Within r²SCAN, the (331) surface of TiRuRhAl [F-43m] is found to have a γ_surf of 2.9 J/m^2.

Within Meep, on r²SCAN, Co2AlGe [#225] is found to have a wire-grid polarizer extinction ratio at 248 nm of 46.2 dB and a wire-grid transmission for the passed polarisation at 248 nm of 38 %.

Sc6HfTa2C6N3 [#162] was studied in r²SCAN, where its ρ equals 7.22 g/cc, its decomposition energy (negative if stable) equals 31 meV per atom, its crystal binding energy relative to isolated atoms equals 7.16 eV/atom and its D(EF) equals 0.16 per eV per atom.

Be7SnTe8 [#156] was studied in GGA-PBEsol, where its mean atomic volume equals 23 Å³/atom.

TiOCl2 [P63/mmc] was studied in HSE06+D3, where its calculated minimum vertical gap between the valence and conduction bands equals 2.37 eV, its ρ equals 3.03 g/cc and its decomposition energy (negative if stable) equals 289 meV per atom. Experimentally, TiOCl2 (cubic) has a density of 2.45 g/cm³ (powder).

Within r²SCAN, LaPa7O19 [#188] is found to have a net magnetic moment μ of 0.0 μ_B/atom.

Within r²SCAN, ThMgAsN [#129] is found to have a ρ of 7.11 g/cc, a decomposition energy (negative if stable) of -68 meV per atom and a crystal binding energy relative to isolated atoms of 5.32 eV/atom.

Within r²SCAN, the (20-21) facet of TiCoB [#189] (NM calculation) is found to have a γ_surf of 3.1 J/m^2.

LiYBi2 [#129] was studied in r²SCAN, where its net magnetic moment μ equals 0.0 μ_B/atom.

Within Eliashberg theory (on r²SCAN's linear response, with PBEsol's spin-orbit correction), Hf4Zr2Mo2ON [#139] (spin-orbit: if heavy) is found to have a r2SCAN superconducting coherence length in the clean limit, including any spin-orbit correction of 10 nm, a relative width of the superconducting gap distribution on the Fermi surface in r2SCAN, with any spin-orbit coupling correction of 66 % and a λ⟨ω²⟩ (r2SCAN, with any SOC correction) of 459 meV².

LiBiS2 [#227] was studied in r²SCAN, where its ΔHf equals -0.8 eV/atom.

Within r²SCAN, Sr3WO6 [#167] (temperature: 300) is found to have a phonon thermal conductivity along the c axis at 300 K from r2SCAN Boltzmann transport calculations of 3.85 W/m-K.

Within r²SCAN, the (10-12) facet of YZr2B6 [#191] is found to have a γ_surf of 2.9 J/m^2.

Within PBEsol, with the gap widened to HSE06's, Mo2SeS3 [#156] is found to have a high-frequency dielectric constant with the band gap corrected to the HSE06 value of 11.9 and a static dielectric constant with the band gap corrected to the HSE06 value of 12.2.

Within r²SCAN, at 300 K with vibrations, BeGa2O4 [#148] is found to have a phonon-corrected volume V at 300 K from the r2SCAN meta-GGA of 11.20 Å³/atom.

Within r²SCAN, the (31-1) facet of Sc3S4 [#12] is found to have a work function φ of 3.6 eV.